Calculated properties

TaTi3Sb2P2 (No. 156), on the lattice of ZrTi3Sb2P2 by DFT (PBEsol) → D(E) averaged from about 0.2 eV below to about 0.2 eV above E_F 0.426 states/eV per atom
IrPt4 (No. 87), -2% uniaxial strain along [110] by HSE06 hybrid DFT → D(E) averaged from about 0.2 eV below to about 0.2 eV above E_F 0.962 states/eV per atom, ΔE vs. the undeformed cell 3.835 meV atom⁻¹, uniaxial stress (tension positive) -4.600 GPa
WAgPtNi (I-4m2) by DFT (PBEsol) → D(E) averaged from about 0.2 eV below to about 0.2 eV above E_F 0.810 states/eV per atom, Fermi velocity averaged over the Fermi surface 2.710 10⁵ m/s, G_VRH 76.10 GPa, Hill-averaged Young's modulus 207.4 GPa, single-crystal elastic constant C11 298.6 GPa, single-crystal elastic constant C12 226.9 GPa
GeIn2Te4 (No. 166) by TASK → D(E) averaged from about 0.2 eV below to about 0.2 eV above E_F 0.140 states/eV per atom
Zr3S4Te2 (No. 164) by LDA (VWN) → D(E) averaged from about 0.2 eV below to about 0.2 eV above E_F 0.282 states/eV per atom
Ag3Co (I4/mmm) by DFT (PBEsol) (remark: not the ground state) → D(E) averaged from about 0.2 eV below to about 0.2 eV above E_F 1.199 states/eV per atom, Fermi velocity averaged over the Fermi surface 2.117 10⁵ m/s, degree of spin polarisation around E_F -76.88 %, G_VRH 40.55 GPa, Hill-averaged Young's modulus 110.1 GPa, single-crystal elastic constant C11 154.7 GPa
SrIr2B2 (No. 70) by HSE12s → D(E) averaged from about 0.2 eV below to about 0.2 eV above E_F 0.115 states/eV per atom
LaPd2Au (R-3m) by DFT-LDA → D(E) averaged from about 0.2 eV below to about 0.2 eV above E_F 0.412 states/eV per atom, Fermi velocity averaged over the Fermi surface 6.361 10⁵ m/s
YNi3Cu2 (No. 191) by DFT-LDA → D(E) averaged from about 0.2 eV below to about 0.2 eV above E_F 0.677 states/eV per atom
CsAg5Bi2 (No. 156) by optB88-vdW → D(E) averaged from about 0.2 eV below to about 0.2 eV above E_F 0.342 states/eV per atom
PtCuAl2 (No. 139) by r2SCAN meta-GGA → D(E) averaged from about 0.2 eV below to about 0.2 eV above E_F 0.206 states/eV per atom, Fermi velocity averaged over the Fermi surface 11.81 10⁵ m/s, isotropically averaged Drude plasma energy 7.407 eV, in-plane Drude plasma frequency 7.372 eV, Drude ħω_p (c-axis component) 7.475 eV, mean ρ_0 × λ over crystal directions 10.71 10⁻¹⁶ Ω m²
LaRhIn2 (No. 63) by HSE06 hybrid DFT → D(E) averaged from about 0.2 eV below to about 0.2 eV above E_F 0.345 states/eV per atom
Tl2SbBi (No. 122) by DFT-LDA → D(E) averaged from about 0.2 eV below to about 0.2 eV above E_F 0.200 states/eV per atom
La2Pt (No. 140) by DFT-LDA → D(E) averaged from about 0.2 eV below to about 0.2 eV above E_F 1.123 states/eV per atom
ZrTe2 (No. 166), +2.4% uniaxial strain along [11-20] by vdW-DF3-opt2 → D(E) averaged from about 0.2 eV below to about 0.2 eV above E_F 0.299 states/eV per atom, Fermi velocity averaged over the Fermi surface 4.949 10⁵ m/s, ΔE vs. the undeformed cell 3.006 meV atom⁻¹, uniaxial stress (tension positive) 1.337 GPa
ordered CdS0.5Se0.25Te0.25 (No. 12) by optPBE-vdW → D(E) averaged from about 0.2 eV below to about 0.2 eV above E_F 0.185 states/eV per atom
HfNi2Si2 (No. 139) by MS-B86bl → D(E) averaged from about 0.2 eV below to about 0.2 eV above E_F 0.505 states/eV per atom
Au6LiAg (Cmmm) by PBEsol+D3(BJ) → D(E) averaged from about 0.2 eV below to about 0.2 eV above E_F 0.285 states/eV per atom
AuO (No. 131) by HSE06 hybrid DFT → D(E) averaged from about 0.2 eV below to about 0.2 eV above E_F 0.252 states/eV per atom, Fermi velocity averaged over the Fermi surface 5.662 10⁵ m/s
TaIr5 (No. 65), +1.5% biaxial strain in the (001) plane, other dimensions held by LDA (VWN) → D(E) averaged from about 0.2 eV below to about 0.2 eV above E_F 0.652 states/eV per atom
V2Ru3Zn (P4/mmm) by r2SCAN meta-GGA → D(E) averaged from about 0.2 eV below to about 0.2 eV above E_F 0.610 states/eV per atom, isotropically averaged Drude plasma energy 3.427 eV, in-plane Drude plasma frequency 4.112 eV, Drude ħω_p (c-axis component) 1.195 eV, mean ρ_0 × λ over crystal directions 17.23 10⁻¹⁶ Ω m², ab-plane ρ × λ 11.86 10⁻¹⁶ Ω m²
SrAgGaN (No. 129), on the lattice of SrCuGaN by v2-sregTM (remark: doubtful) → D(E) averaged from about 0.2 eV below to about 0.2 eV above E_F 0.223 states/eV per atom
Pb2VO4 (I4/mmm) by r2SCAN meta-GGA → D(E) averaged from about 0.2 eV below to about 0.2 eV above E_F 0.228 states/eV per atom, degree of spin polarisation around E_F 99.75 %, maximum site-projected spin moment 0.916 μB
Sc2Ag3 (No. 139) by GAM → D(E) averaged from about 0.2 eV below to about 0.2 eV above E_F 0.891 states/eV per atom